First-principles data

| Formula | Space group | Case | Method | Remark | Result | experiment |
|---|---|---|---|---|---|---|
| EuLiTeH | P4/nmm, No. 129 | - | DFT (PBEsol) | - | elastic constant C44 37.22 GPa; highest zone-centre vibration of the computed cell 877.9 cm⁻¹; largest spin moment on one atom 6.675 μB; Poisson's ratio (Hill average) 0.214; longitudinal speed of sound in a polycrystal 3.510 km/s; transverse speed of sound in a polycrystal 2.117 km/s | - |
| Cs2CaMgSb2 | P-4m2 | - | PET-OMat-S (machine-learned potential) | - | elastic constant C44 8.21 GPa; highest zone-centre vibration of the computed cell 206.9 cm⁻¹; Poisson's ratio (Hill average) 0.237; longitudinal speed of sound in a polycrystal 2.860 km/s; transverse speed of sound in a polycrystal 1.680 km/s; elastic Debye temperature 161.3 K | - |
| MnCo3Ga4 | P4/mmm, No. 123 | - | PET-OMat-S (machine-learned potential) | - | elastic constant C44 92.40 GPa; Poisson's ratio (Hill average) 0.308; longitudinal speed of sound in a polycrystal 5.228 km/s; transverse speed of sound in a polycrystal 2.752 km/s; elastic Debye temperature 396.3 K | - |
| NbS2H | R3m | - | r2SCAN+D3(BJ) | - | elastic constant C44 14.17 GPa; Poisson's ratio (Hill average) 0.237 | - |
| Hg3ZnSeSTe2 | P3m1, No. 156 | 1 + 1 superlattice | WC | - | elastic constant C44 12.28 GPa; highest zone-centre vibration of the computed cell 259.7 cm⁻¹; Poisson's ratio (Hill average) 0.363; longitudinal speed of sound in a polycrystal 3.065 km/s; transverse speed of sound in a polycrystal 1.420 km/s; elastic Debye temperature 154.7 K | - |
| Bi2O3 | P-3m1, No. 164 | - | BLYP | - | elastic constant C44 41.11 GPa; Poisson's ratio (Hill average) 0.378; longitudinal speed of sound in a polycrystal 4.012 km/s; transverse speed of sound in a polycrystal 1.778 km/s; elastic Debye temperature 233.7 K | Bi2O3 (α, P21/c): Debye temperature = 316 K |
| WPd2Cd | R-3m, No. 166 | - | PET-OMAD-S (machine-learned potential) | - | elastic constant C44 50.02 GPa; highest zone-centre vibration of the computed cell 198.6 cm⁻¹; Poisson's ratio (Hill average) 0.393; longitudinal speed of sound in a polycrystal 4.154 km/s; transverse speed of sound in a polycrystal 1.743 km/s; elastic Debye temperature 234.0 K | - |
| BaSrPb2Br2 | R-3m, No. 166 | 2 + 2 superlattice | SevenNet-l3i5 (machine-learned potential) | - | elastic constant C44 12.71 GPa; Poisson's ratio (Hill average) 0.407; longitudinal speed of sound in a polycrystal 2.277 km/s; transverse speed of sound in a polycrystal 0.902 km/s; elastic Debye temperature 90.91 K | - |
| Sc2AsBi | R-3m, No. 166 | - | PET-OMat-S (machine-learned potential) | - | elastic constant C44 48.76 GPa; highest zone-centre vibration of the computed cell 219.5 cm⁻¹; Poisson's ratio (Hill average) 0.293; longitudinal speed of sound in a polycrystal 4.157 km/s; transverse speed of sound in a polycrystal 2.251 km/s; elastic Debye temperature 259.8 K | - |
| NiAs-type BaO | P63/mmc, No. 194 | - | hybrid DFT (HSE06) | - | elastic constant C44 21.88 GPa; Poisson's ratio (Hill average) 0.324; longitudinal speed of sound in a polycrystal 4.261 km/s; transverse speed of sound in a polycrystal 2.175 km/s; elastic Debye temperature 265.4 K | BaO (rock salt, Fm-3m): Poisson's ratio = 0.287 (296 K, adiabatic, Hill average of single-crystal constants, ultrasonic pulse), longitudinal speed of sound = 4.528 km/s (296 K, adiabatic, Hill average of single-crystal constants, ultrasonic pulse), transverse speed of sound = 2.473 km/s (280 K, adiabatic, Hill average of single-crystal constants, ultrasonic pulse), Debye temperature = 297 K (296 K, from elastic constants, Hill average of single-crystal constants) |
| Ru3Co2Cu | P3m1, No. 156 | - | MACE-MPA-0 (machine-learned potential) | - | elastic constant C44 84.78 GPa; highest zone-centre vibration of the computed cell 243.2 cm⁻¹; Poisson's ratio (Hill average) 0.288; longitudinal speed of sound in a polycrystal 5.936 km/s; transverse speed of sound in a polycrystal 3.241 km/s; elastic Debye temperature 459.5 K | - |
| Fr2ZnCdAs2 | P-6m2, No. 187 | 2 + 2 superlattice | DFT (PBEsol) | - | elastic constant C44 11.52 GPa; Poisson's ratio (Hill average) 0.265; longitudinal speed of sound in a polycrystal 2.821 km/s; transverse speed of sound in a polycrystal 1.596 km/s; elastic Debye temperature 164.8 K | - |
| MoCr5AlGa | P-4m2, No. 115 | 2 + 2 superlattice | MACE-MPA-0 (machine-learned potential) | - | elastic constant C44 90.09 GPa; Poisson's ratio (Hill average) 0.259; longitudinal speed of sound in a polycrystal 6.623 km/s; transverse speed of sound in a polycrystal 3.778 km/s; elastic Debye temperature 534.0 K | - |
| HfRh2AsP | P-3m1 | 2 + 2 superlattice | PET-OMat-S (machine-learned potential) | - | elastic constant C44 70.87 GPa; Poisson's ratio (Hill average) 0.351; longitudinal speed of sound in a polycrystal 4.846 km/s; transverse speed of sound in a polycrystal 2.321 km/s; elastic Debye temperature 304.3 K | - |
| FrCdAs | P-6m2 | - | PET-MAD-S 1.6 (machine-learned potential) | - | elastic constant C44 9.15 GPa; highest zone-centre vibration of the computed cell 183.7 cm⁻¹; Poisson's ratio (Hill average) 0.279; longitudinal speed of sound in a polycrystal 2.693 km/s; transverse speed of sound in a polycrystal 1.492 km/s; elastic Debye temperature 149.4 K | - |
| V2SiGeO4 | R-3m, No. 166 | 1 + 1 superlattice | PET-OMat-S (machine-learned potential) | doubtful: it relaxed to a cell whose proportions differ from the given one's by over 8% | elastic constant C44 41.58 GPa; Poisson's ratio (Hill average) 0.341; longitudinal speed of sound in a polycrystal 6.382 km/s; transverse speed of sound in a polycrystal 3.135 km/s; elastic Debye temperature 454.6 K | - |
| CuGeAsTe | R3m, No. 160 | - | PET-OMat-S (machine-learned potential) | - | elastic constant C44 20.51 GPa; Poisson's ratio (Hill average) 0.363; longitudinal speed of sound in a polycrystal 3.752 km/s; transverse speed of sound in a polycrystal 1.739 km/s; elastic Debye temperature 198.4 K | - |
| MgNd2CoCd | P4/mmm, No. 123 | - | PET-OMat-S (machine-learned potential) | - | elastic constant C44 11.13 GPa; highest zone-centre vibration of the computed cell 357.2 cm⁻¹; Poisson's ratio (Hill average) 0.340; longitudinal speed of sound in a polycrystal 3.335 km/s; transverse speed of sound in a polycrystal 1.640 km/s; elastic Debye temperature 181.9 K | - |
| MgAu2Al | P63/mmc, No. 194 | - | PET-OMAD-S (machine-learned potential) | - | elastic constant C44 38.58 GPa; highest zone-centre vibration of the computed cell 283.1 cm⁻¹; Poisson's ratio (Hill average) 0.318; longitudinal speed of sound in a polycrystal 3.947 km/s; transverse speed of sound in a polycrystal 2.038 km/s; elastic Debye temperature 261.1 K | - |
| Y3AsTe2 | P-3m1, No. 164 | - | MACE-MPA-0 (machine-learned potential) | - | elastic constant C44 50.49 GPa; highest zone-centre vibration of the computed cell 182.0 cm⁻¹; Poisson's ratio (Hill average) 0.278; longitudinal speed of sound in a polycrystal 4.266 km/s; transverse speed of sound in a polycrystal 2.367 km/s; elastic Debye temperature 259.3 K | - |
| wurtzite CdTe | - | - | PET-OMat-S+D3(BJ) (machine-learned potential) | - | elastic constant C44 10.40 GPa; Poisson's ratio (Hill average) 0.363; longitudinal speed of sound in a polycrystal 3.146 km/s; transverse speed of sound in a polycrystal 1.459 km/s; elastic Debye temperature 150.0 K | CdTe (F-43m): Poisson's ratio = 0.4, Debye temperature = 162.7 K (single crystal, from elastic constants); CdTe (zincblende, F-43m): longitudinal speed of sound = 3.35 km/s, transverse speed of sound = 1.7 km/s (300 K) |
| Pt2AuIn | I4/mmm, No. 139 | - | SevenNet-l3i5 (machine-learned potential) | - | elastic constant C44 47.53 GPa; highest zone-centre vibration of the computed cell 149.7 cm⁻¹; Poisson's ratio (Hill average) 0.417; longitudinal speed of sound in a polycrystal 3.601 km/s; transverse speed of sound in a polycrystal 1.355 km/s; elastic Debye temperature 177.1 K | - |
| LaWN2 | P4/mmm | - | PET-OMat-S (machine-learned potential) | - | elastic constant C44 99.19 GPa; Poisson's ratio (Hill average) 0.213; longitudinal speed of sound in a polycrystal 5.722 km/s; transverse speed of sound in a polycrystal 3.454 km/s; elastic Debye temperature 466.4 K | - |
| YInAl2 | P4/mmm, No. 123 | - | PET-OMat-S (machine-learned potential) | - | elastic constant C44 42.18 GPa; Poisson's ratio (Hill average) 0.241; longitudinal speed of sound in a polycrystal 4.812 km/s; transverse speed of sound in a polycrystal 2.810 km/s; elastic Debye temperature 334.5 K | - |
| Ta4CuGa | I422 | - | MACE-MPA-0 (machine-learned potential) | - | elastic constant C44 68.45 GPa; Poisson's ratio (Hill average) 0.359; longitudinal speed of sound in a polycrystal 4.253 km/s; transverse speed of sound in a polycrystal 1.993 km/s; elastic Debye temperature 262.3 K | - |
| ZrPdPtSi2 | I-4m2 | - | PET-OMAD-S (machine-learned potential) | - | elastic constant C44 73.20 GPa; Poisson's ratio (Hill average) 0.347; longitudinal speed of sound in a polycrystal 5.185 km/s; transverse speed of sound in a polycrystal 2.509 km/s; elastic Debye temperature 336.0 K | - |
| NaTmSe2 | R-3m, No. 166 | - | MACE-MPA-0 (machine-learned potential) | - | elastic constant C44 19.76 GPa; highest zone-centre vibration of the computed cell 179.9 cm⁻¹; Poisson's ratio (Hill average) 0.231; longitudinal speed of sound in a polycrystal 3.525 km/s; transverse speed of sound in a polycrystal 2.086 km/s; elastic Debye temperature 233.7 K | - |
| Rb2CuAuC4 | P4/mmm | 1 + 1 superlattice | PET-MAD-S 1.6 (machine-learned potential) | - | elastic constant C44 0.89 GPa; Poisson's ratio (Hill average) 0.299 | - |
| Ag2CuNiIn4 | P-6m2, No. 187 | 1 + 1 superlattice | MACE-MPA-0 (machine-learned potential) | - | elastic constant C44 15.32 GPa; Poisson's ratio (Hill average) 0.434 | - |
| TiIr2Cu | P4/mmm, No. 123 | - | PET-OMat-S (machine-learned potential) | - | elastic constant C44 140.5 GPa; highest zone-centre vibration of the computed cell 222.3 cm⁻¹; Poisson's ratio (Hill average) 0.307; longitudinal speed of sound in a polycrystal 4.979 km/s; transverse speed of sound in a polycrystal 2.629 km/s; elastic Debye temperature 363.2 K | - |
| ZrNbVMn | P4/mmm, No. 123 | 1 + 1 superlattice | MACE-MPA-0 (machine-learned potential) | - | elastic constant C44 30.31 GPa; Poisson's ratio (Hill average) 0.403; longitudinal speed of sound in a polycrystal 5.097 km/s; transverse speed of sound in a polycrystal 2.052 km/s; elastic Debye temperature 273.7 K | - |
| AgGaSe2 | P-4m2, No. 115 | - | DFT (r2SCAN) | - | elastic constant C44 21.31 GPa; Poisson's ratio (Hill average) 0.358; longitudinal speed of sound in a polycrystal 3.825 km/s; transverse speed of sound in a polycrystal 1.798 km/s; elastic Debye temperature 206.5 K | AgGaSe2 (chalcopyrite, I-42d): Debye temperature = 156 K |